Simulation summary

r²SCAN predicts that IrB2 (space group Pmmn) (at 10 GPa) has a N(E) within ~0.2 eV of EF of 0.254 states/eV per atom.
BEEF-vdW predicts that RuSiO4 (space group #65) has a N(E) within ~0.2 eV of EF of 0.427 states/eV per atom, a VRH shear modulus G of 127.3 GPa, an aggregate Young's modulus Y (VRH) of 326.3 GPa, a ν (Hill average) of 0.282, a longitudinal sound velocity vl (polycrystalline) of 8.592 km/s and a polycrystalline transverse sound velocity of 4.737 km/s.
r²SCAN predicts that Ti2HfMoC4 (space group C2/m) (-0.75% biaxial strain in the (001) plane) has a N(E) within ~0.2 eV of EF of 0.319 states/eV per atom, a strain energy of 2.411 meV per atom and an average in-plane normal stress (+ tensile, − compressive) of -4.823 GPa.
LDA predicts that Nb2CoZn (space group #123) has a N(E) within ~0.2 eV of EF of 0.836 states/eV per atom and an average electron speed at the Fermi level of 2.996 10⁵ m/s.
mBEEF predicts that HgSnBi (space group #107) (at the lattice parameters of InSnBi) has a N(E) within ~0.2 eV of EF of 0.528 states/eV per atom and an average electron speed at the Fermi level of 9.472 10⁵ m/s.
WC gives W2AuAl (space group I4/mmm) a N(E) within ~0.2 eV of EF of 0.653 states/eV per atom and an average electron speed at the Fermi level of 4.232 10⁵ m/s.
vdW-DF-cx gives Co3Ag2Cu (space group #12) (at the lattice parameters of Co3Pt2Cu) a N(E) within ~0.2 eV of EF of 0.858 states/eV per atom, a spin polarization P close to the Fermi level of -61.44 % and a maximum spin magnetic moment on a single atom of 1.608 μB.
OFR2 gives TaNi7 (space group #225) a N(E) within ~0.2 eV of EF of 1.102 states/eV per atom, a spin polarization P close to the Fermi level of -48.17 % and a maximum spin magnetic moment on a single atom of 0.770 μB.
HSE gives CoCu2AuIn2 (space group #115) a N(E) within ~0.2 eV of EF of 0.315 states/eV per atom.
mBEEF gives NbPt (space group #10) (+2.25% [001]/[010] shear strain) a N(E) within ~0.2 eV of EF of 0.502 states/eV per atom, a strain energy of 2.492 meV per atom and a shearing stress of 2.235 GPa.
GGA-PBEsol gives CaMgCo4 (space group #216) (uniaxial [001] strain of +1.5%, laterally clamped) a N(E) within ~0.2 eV of EF of 1.220 states/eV per atom, a spin polarization P close to the Fermi level of -74.97 %, a maximum spin magnetic moment on a single atom of 1.495 μB, a magnetocrystalline anisotropy energy E_MCA (positive favors an easy axis) of 0.017 meV per atom, a uniaxial magnetocrystalline anisotropy constant Ku (positive for easy axis) of 0.192 MJ/m³ and a μ_orb of the most magnetic element of 0.098 μB.
optB86b-vdW predicts that CrCo2Sn (space group Fm-3m) has a N(E) within ~0.2 eV of EF of 0.641 states/eV per atom, an average electron speed at the Fermi level of 1.777 10⁵ m/s, a spin polarization P close to the Fermi level of 94.39 % and a maximum spin magnetic moment on a single atom of 2.234 μB.
GGA-PBEsol gives Fe6InGe (space group #123) (at the lattice parameters of Fe6AlGe) a N(E) within ~0.2 eV of EF of 0.554 states/eV per atom, a spin polarization P close to the Fermi level of -53.66 % and a maximum spin magnetic moment on a single atom of 2.305 μB.
MVS gives CoAu2CuSn4 (space group P3m1) a N(E) within ~0.2 eV of EF of 0.394 states/eV per atom.
MVS predicts that an ultrathin sheet of TaTiS2Se2 has a N(E) within ~0.2 eV of EF of 0.337 states/eV per atom, a spin polarization P close to the Fermi level of 83.84 % and a maximum spin magnetic moment on a single atom of 0.358 μB.
LDA (VWN) predicts that RuIr6Ni (space group #123) has a N(E) within ~0.2 eV of EF of 1.031 states/eV per atom.
HSE gives W2IrPt (space group #47) a N(E) within ~0.2 eV of EF of 0.387 states/eV per atom and an average electron speed at the Fermi level of 6.726 10⁵ m/s.
v2-sregTM predicts that Sc2NiGaO6 (space group #146) has a N(E) within ~0.2 eV of EF of 0.317 states/eV per atom, a spin polarization P close to the Fermi level of 100 % and a maximum spin magnetic moment on a single atom of 0.899 μB.
vdW-DF-C09 gives Ni4AuIn (space group C2/m) (on the lattice of Pd4AuIn) a N(E) within ~0.2 eV of EF of 1.794 states/eV per atom, a spin polarization P close to the Fermi level of -57.61 % and a maximum spin magnetic moment on a single atom of 0.349 μB.
LDA gives Mn3ZnSeTe3 (space group P3m1) a N(E) within ~0.2 eV of EF of 0.573 states/eV per atom, a spin polarization P close to the Fermi level of -74.37 % and a maximum spin magnetic moment on a single atom of 4.263 μB.
vdW-DF2 predicts that Co2CuIn2 (space group #139) (uniaxial [100] strain of +2.4%, laterally clamped) has a N(E) within ~0.2 eV of EF of 0.934 states/eV per atom, a spin polarization P close to the Fermi level of -62.30 % and a maximum spin magnetic moment on a single atom of 1.412 μB.
MVS gives Ru3PtAl4 (space group #166) ((0001)-plane biaxial strain: +0.75%) (remark: doubtful: the average over energy may be far from the value at the Fermi level itself, and can even change the other way) a N(E) within ~0.2 eV of EF of 0.322 states/eV per atom.
LDA predicts that HfVS3Te (space group #156) has a N(E) within ~0.2 eV of EF of 0.458 states/eV per atom, a spin polarization P close to the Fermi level of 61.55 % and a maximum spin magnetic moment on a single atom of 1.055 μB.
r2SCAN+D3(BJ)-ATM gives ScPtCuGa (space group #216) a N(E) within ~0.2 eV of EF of 0.436 states/eV per atom and an average electron speed at the Fermi level of 5.979 10⁵ m/s.
r2SCAN+rVV10 gives Mo5Cr (space group C2/m) a N(E) within ~0.2 eV of EF of 0.577 states/eV per atom.
r²SCAN gives MnCo2Ge (space group Fm-3m) (+3% biaxial strain in the (001) plane) a N(E) within ~0.2 eV of EF of 0.358 states/eV per atom, an average electron speed at the Fermi level of 5.002 10⁵ m/s, a spin polarization P close to the Fermi level of 66.70 %, a maximum spin magnetic moment on a single atom of 3.296 μB, a μ_orb of the most magnetic element of 0.012 μB and a strain energy of 17.67 meV per atom. Experiment gives unstrained MnCo2Ge (Fm-3m) an ordered moment of 3.61 μB (for Mn, spin moment, neutron scattering).
r²SCAN gives Zr2CoSi2 (space group #71) a N(E) within ~0.2 eV of EF of 0.553 states/eV per atom.
LDA predicts that PdSn4 (space group #68) has a N(E) within ~0.2 eV of EF of 0.318 states/eV per atom.
PBEsol+SOC predicts that EuAg4Sn (space group #216) has a N(E) within ~0.2 eV of EF of 0.909 states/eV per atom, a maximum spin magnetic moment on a single atom of 6.509 μB and a maximum absolute site-resolved orbital moment m_orb of 0.337 μB.
HSE gives Sr2MgAl7 (space group P-4m2) a N(E) within ~0.2 eV of EF of 0.174 states/eV per atom.
GGA-PBEsol gives NaAuTe2 (space group #12) ((001)-plane biaxial strain: +1%) a N(E) within ~0.2 eV of EF of 0.187 states/eV per atom, an average electron speed at the Fermi level of 8.177 10⁵ m/s, a strain energy of 0.993 meV per atom and an average in-plane normal stress (+ tensile, − compressive) of 0.545 GPa.
rVV10 predicts that CrIrTe (space group #63) (pressurized to 4 GPa) has a N(E) within ~0.2 eV of EF of 0.448 states/eV per atom.